When an O atom (neighbours Ga at 1.82 Å (which has 4 O), Ga at 1.84 Å (4 O), In at 2.23 Å (6 O); 2.35 Å from the defect) at interstitial H (charge -1; as H on metal; nearest metals Ga at 1.6 Å, Zn at 2.0 Å, Ga at 2.7 Å, Ga at 2.8 Å and Zn at 3.0 Å) in amorphous InGaZnO4 (cooled at 3 K/ps) is calculated with LAK on r2SCAN geometries (remark: such values missed their lab check; a learned potential made the glass; usually not the lowest form at this charge), the quadrupole coupling C_Q of ¹⁷O is 4.12 MHz and the field-gradient asymmetry η is 0.62.